Within r2SCAN meta-GGA, WO3 (tungsten trioxide) (space group #113) (biaxial ε∥ = -1.2%, (001) plane) (remark: doubtful) is found to have a reciprocal of the direction-averaged inverse hole effective mass of 1.592 m0.